Computed values

tetragonal CsTi2OSe2 (P4/mmm, tetragonal) was studied in r2SCAN meta-GGA, where its total magnetic moment per atom equals 0.00 μB per atom.

tetragonal Hg2SnSiP4 (I-4, tetragonal) was studied in r2SCAN+rVV10, where its total magnetic moment per atom equals 0.00 μB per atom.

cubic perovskite potassium calcium trifluoride was studied in r2SCAN meta-GGA, where its total magnetic moment per atom equals 0.00 μB per atom.

Within r2SCAN+U, orthorhombic Ho8Cr7O28(PO4) (I222, orthorhombic) (remark: 4f moments left out) is found to have a total magnetic moment per atom of 0.15 μB per atom.

tetragonal Rh3Ga (I4/mmm, tetragonal) was studied in r2SCAN meta-GGA, where its total magnetic moment per atom equals 0.00 μB per atom.

Ti4AlSiN2 (P-6m2) was studied in r2SCAN meta-GGA, where its total magnetic moment per atom equals 0.00 μB per atom.

Ba16Mn7VO32 (Cm) was studied in r2SCANh (remark: the magnetic order is undecided), where its total magnetic moment per atom equals 0.18 μB per atom.

Within HSE06 hybrid DFT, monoclinic Li2Sn(OH)6 (lithium hexahydroxostannate) (P21/c, monoclinic) is found to have a total magnetic moment per atom of 0.00 μB per atom.

Within r2SCAN meta-GGA, orthorhombic Ho8Cr7MoO32 (I222, orthorhombic) (remark: 4f moments left out) is found to have a total magnetic moment per atom of 0.17 μB per atom.

Within r2SCAN meta-GGA, La3IrSi2 (Pnma) is found to have a total magnetic moment per atom of 0.00 μB per atom.

Within r2SCAN meta-GGA, monoclinic SrMn4O8 (C2/m, monoclinic) is found to have a total magnetic moment per atom of 0.00 μB per atom.

Within r2SCAN+rVV10, tetragonal Cs4TlI5 (I4, tetragonal) is found to have a total magnetic moment per atom of 0.00 μB per atom.

tetragonal Cu2CdSiSe4 (I-42m, tetragonal) was studied in r2SCAN+rVV10, where its total magnetic moment per atom equals 0.00 μB per atom.

Within r2SCAN meta-GGA, trigonal Ba7MgRu16O48 (P31m, trigonal) is found to have a total magnetic moment per atom of 0.00 μB per atom.

Within r2SCAN meta-GGA, CaPd3Cu2 (P6/mmm) is found to have a total magnetic moment per atom of 0.00 μB per atom.

Within r2SCAN+rVV10, Ba2Cu2ThS5 (C2/m) is found to have a total magnetic moment per atom of 0.00 μB per atom.

monoclinic Zr2CoNi6 (C2/m, monoclinic) was studied in r2SCAN meta-GGA (remark: the magnetic order is undecided), where its total magnetic moment per atom equals 0.26 μB per atom.

Within r2SCAN meta-GGA, cubic GaSi64 (P-43m, cubic) is found to have a total magnetic moment per atom of 0.00 μB per atom.

Within r2SCAN meta-GGA, Ge2IrSi21O48 (C2) (remark: the magnetic order is undecided) is found to have a total magnetic moment per atom of 0.01 μB per atom.

SnGe4O9 (C2) was studied in r2SCAN+rVV10, where its total magnetic moment per atom equals 0.00 μB per atom.

Within GGA-PBEsol, tetragonal Zr3Ru4Ga (P4/mmm, tetragonal) is found to have a total magnetic moment per atom of 0.00 μB per atom.

hexagonal Hf3Al3C5 (P63/mmc, hexagonal) was studied in GGA-PBEsol, where its total magnetic moment per atom equals 0.00 μB per atom.

monoclinic TbPO4 (terbium orthophosphate) (P21/c, monoclinic) was studied in r2SCAN meta-GGA (remark: 4f moments left out), where its total magnetic moment per atom equals 0.00 μB per atom.

Within r2SCAN meta-GGA, hexagonal InGa3Se4 (P63mc, hexagonal) is found to have a total magnetic moment per atom of 0.00 μB per atom.